When the reaction Ru(chd)(CO)2* + H2 → Ru(chd)(CO)(H2)* + CO on amorphous HfO2 with 6.7 OH/nm² after Ru(chd)(CO)3 → Ru(chd)(CO)2* + CO (1.19 nm² supercell, gas pressure 10 Pa) is calculated with transition-state theory on HSE06-D3(BJ)//r2SCAN+rVV10 (remark: not checked against measurements; one patch of a glass that a learned potential made; with estimated vibrations), the log10 of the site-normalized net reaction rate in s⁻¹ at 150 °C, with competing channels neglected is -13.9, the log10 of the site-normalized net reaction rate in s⁻¹ at 250 °C, with competing channels neglected is -10.6, the log10 of the site-normalized net reaction rate in s⁻¹ at 350 °C, with competing channels neglected is -8.4 and the log10 of the site-normalized net reaction rate in s⁻¹ at 450 °C, with competing channels neglected is -6.8.